Computed values

1. KAgSe (space group No. 129), strained +1.8% in shear between [001] and [110]: PET-OMAD-S (machine-learned potential) strain energy Es 0.339 meV atom⁻¹, shear stress τ 0.233 GPa